Compound	Symmetry	Functional	Result	experiment
trigonal Al2LuLaO6	P-3m1	r2SCAN	density 6.221 g/cm³; mean distance to the nearest neighbour 1.939 Å; lattice constant a 3.541 Å; lattice constant c 11.40 Å; mean distance from the Lu site to its 6 nearest neighbours 2.255 Å	-
monoclinic BaC2	C2/m	HSE06	density 3.836 g/cm³; mean distance to the nearest neighbour 1.818 Å; lattice constant a 8.067 Å; lattice constant b 4.394 Å; lattice constant c 8.297 Å; β of the conventional cell 108.2 °	BaC2 (tetragonal, I4/mmm): density = 3.895 g/cm³ (X-ray)